DFT results

intermetallic MoNi (P21/m, monoclinic) | GGA-PBEsol | longitudinal wave speed cL in a polycrystal 6.084 km s⁻¹ | transverse sound velocity vt of the polycrystalline aggregate 2.854 km s⁻¹ | Debye temperature (elastic) 409.9 K
ordered Zn0.25Cd0.75S0.25Se0.5Te0.25 (P1, triclinic) | GGA-PBEsol | longitudinal wave speed cL in a polycrystal 3.746 km s⁻¹ | transverse sound velocity vt of the polycrystalline aggregate 1.799 km s⁻¹ | Debye temperature (elastic) 200.6 K
palladium aluminum antimonide (PdAlSb) (F-43m, cubic) | SevenNet-l3i5 (machine-learned potential) | longitudinal wave speed cL in a polycrystal 3.875 km s⁻¹ | transverse sound velocity vt of the polycrystalline aggregate 1.244 km s⁻¹ | Debye temperature (elastic) 155.2 K
Ba7SrO8 (P-6m2) | GGA-PBEsol | longitudinal wave speed cL in a polycrystal 4.354 km s⁻¹ | transverse sound velocity vt of the polycrystalline aggregate 2.225 km s⁻¹ | Debye temperature (elastic) 275.9 K